With LDA, we obtain for rhombohedral Sb [R-3m] (+1.5% biaxial strain in the (0001) plane) a strain-induced change in total energy of 3.691 meV per atom and an avg. in-plane stress (+ = tension) of 1.524 GPa. With r²SCAN, we obtain for LiZrNbAg [Pmm2] (+2% biaxial strain in the (100) plane, other dimensions held) (remark: doubtful) a strain-induced change in total energy of 8.026 meV per atom. Calculations on Nb2Hf3C5 [R-3m] (+1.6% biaxial strain in the (0001) plane) with MACE-MPA-0 (machine-learned potential) yield a strain-induced change in total energy of 10.90 meV per atom and an avg. in-plane stress (+ = tension) of 8.880 GPa. With GGA-PBE, we obtain for a sheet of SnPbO2 (+2% uniaxial strain in its plane, at right angles to a shortest lattice vector, other dimensions held) a strain-induced change in total energy of 1.344 meV per atom and a uniaxial stress (tension positive) of 0.622 N/m. Calculations on rocksalt SnSe (+1.2% biaxial strain in the (110) plane) with GGA-PBE yield a strain-induced change in total energy of 2.251 meV per atom and an avg. in-plane stress (+ = tension) of 1.080 GPa. With LDA, we obtain for 21R-SiC [R3m] (+1.5% biaxial strain in the (11-20) plane, other dimensions held) (remark: doubtful) a strain-induced change in total energy of 8.214 meV per atom. Calculations on Co5La [Cccm] (-1.2% uniaxial strain along [010]) with CHGNet 0.3.0 (machine-learned potential) yield a strain-induced change in total energy of 0.660 meV per atom and a longitudinal stress in uniaxial tension (+) or compression (−) of -1.168 GPa. Calculations on W3MoS8 [P-6m2] (-4.5% biaxial strain in the (0001) plane) with PET-MAD-S 1.6+D3(BJ) (machine-learned potential) yield a strain-induced change in total energy of 73.02 meV per atom and an avg. in-plane stress (+ = tension) of -14.98 GPa. With rev-vdW-DF2, we obtain for GeSb2S4 [R3m] (-0.75% biaxial strain in the (0001) plane) a strain-induced change in total energy of 0.935 meV per atom and an avg. in-plane stress (+ = tension) of -0.783 GPa. With PBE+D3, we obtain for a sheet of BiTeCl (+0.8% uniaxial strain along a shortest lattice vector) a strain-induced change in total energy of 0.435 meV per atom and a uniaxial stress (tension positive) of 0.253 N/m. With RPBE, we obtain for a sheet of Ni2PClBr2 (-3% uniaxial strain in its plane, at right angles to a shortest lattice vector) (remark: doubtful) a strain-induced change in total energy of 4.435 meV per atom. Calculations on Hg2SrSi2 [Imm2] (-1.2% biaxial strain in the (001) plane) with SevenNet-l3i5 (machine-learned potential) yield a strain-induced change in total energy of 1.472 meV per atom and an avg. in-plane stress (+ = tension) of -0.861 GPa. Calculations on WGeSi2O8 [C2/m] (-0.5% uniaxial strain along [010]) with GGA-PBEsol yield a strain-induced change in total energy of 0.338 meV per atom and a longitudinal stress in uniaxial tension (+) or compression (−) of -2.012 GPa. Calculations on CaSrSTe [R3m] (+2% uniaxial strain along [0001]) with revTPSS yield a strain-induced change in total energy of 2.094 meV per atom and a longitudinal stress in uniaxial tension (+) or compression (−) of 1.168 GPa. Calculations on ordered AlP0.5As0.5 [R3m] (+1.2% biaxial strain in the (0001) plane) with WC yield a strain-induced change in total energy of 3.228 meV per atom and an avg. in-plane stress (+ = tension) of 1.996 GPa. Calculations on Mo3InTe3 [P63/m] (+2% uniaxial strain along [11-20]) with GGA-PBE yield a strain-induced change in total energy of 0.879 meV per atom and a longitudinal stress in uniaxial tension (+) or compression (−) of 0.503 GPa. With r2SCAN+rVV10, we obtain for a sheet of GeSc2Se4 (-0.75% biaxial strain in its plane) a strain-induced change in total energy of 1.101 meV per atom and an average in-plane stress σ_2D (+ tensile, − compressive) of -1.199 N/m. With PET-MAD-S 1.6 (machine-learned potential), we obtain for MoW2HfN4 [P3m1] (+3% shear strain between [1-100] and [11-20]) a strain-induced change in total energy of 3.969 meV per atom and a tangential stress of 4.214 GPa. With rigid-ion Morse (force field), we obtain for TiZrBa2O6 [Fm-3m] (+1.6% biaxial strain in the (110) plane, other dimensions held) a strain-induced change in total energy of 8.395 meV per atom and an avg. in-plane stress (+ = tension) of 5.896 GPa. With SevenNet-l3i5 (machine-learned potential), we obtain for Pb3F5I [Cmc2_1] (+1.2% shear strain between [010] and [100]) (remark: doubtful: it relaxed to a cell whose proportions differ from the given one's by over 8%) a strain-induced change in total energy of 0.116 meV per atom and a tangential stress of 0.136 GPa. Calculations on HfZr3O8 [Pmm2] (-1.6% uniaxial strain along [010]) with GGA-PBEsol yield a strain-induced change in total energy of 2.260 meV per atom and a longitudinal stress in uniaxial tension (+) or compression (−) of -3.949 GPa. Calculations on NiO [R-3m] (+2% biaxial strain in the (0001) plane) with rigid-ion Morse (force field) yield a strain-induced change in total energy of 8.373 meV per atom and an avg. in-plane stress (+ = tension) of 7.099 GPa. Calculations on Pt2SnS3Se3 [P3m1] (-0.75% uniaxial strain along [11-20]) with rev-vdW-DF2 yield a strain-induced change in total energy of 0.486 meV per atom and a longitudinal stress in uniaxial tension (+) or compression (−) of -0.965 GPa. With PET-OMat-S (machine-learned potential), we obtain for TaHfSi4 [F222] (+2.4% shear strain between [100] and [010]) a strain-induced change in total energy of 2.844 meV per atom and a tangential stress of 2.455 GPa. Calculations on FeHfSe [F-43m] (-1.2% uniaxial strain along [111]) with LDA (remark: doubtful: it includes the strain energy of another functional's geometry) yield a strain-induced change in total energy of -0.421 meV per atom. With PBE+D3(BJ), we obtain for BiYTe3 [R3m] (+0.8% biaxial strain in the (0001) plane) a strain-induced change in total energy of 0.862 meV per atom and an avg. in-plane stress (+ = tension) of 0.520 GPa. Calculations on elpasolite BiAgCs2Br6 (-2.4% biaxial strain in the (001) plane, other dimensions held) with PET-MAD-S 1.6 (machine-learned potential) yield a strain-induced change in total energy of 7.877 meV per atom and an avg. in-plane stress (+ = tension) of -1.580 GPa. With GGA-PBEsol, we obtain for AgCuAl2 [P4mm] (-1.5% uniaxial strain along [100]) (remark: doubtful) a strain-induced change in total energy of 1.195 meV per atom. Calculations on zinc-blende InP [F-43m] (+1% biaxial strain in the (001) plane) with PET-OMAD-S+D3(BJ) (machine-learned potential) yield a strain-induced change in total energy of 1.242 meV per atom and an avg. in-plane stress (+ = tension) of 0.819 GPa. Calculations on AlPS2Te2 [C2] (+3% biaxial strain in the (001) plane) with PET-OMAD-S+D3(BJ) (machine-learned potential) yield a strain-induced change in total energy of 3.108 meV per atom and an avg. in-plane stress (+ = tension) of 0.577 GPa. With GFN1-xTB (tight binding), we obtain for a sheet of WS2 (+1% biaxial strain in its plane) a strain-induced change in total energy of 2.405 meV per atom and an average in-plane stress σ_2D (+ tensile, − compressive) of 1.265 N/m. With GGA-PBEsol, we obtain for rocksalt SnTe (+0.8% uniaxial strain along [110]) a strain-induced change in total energy of 0.318 meV per atom and a longitudinal stress in uniaxial tension (+) or compression (−) of 0.418 GPa.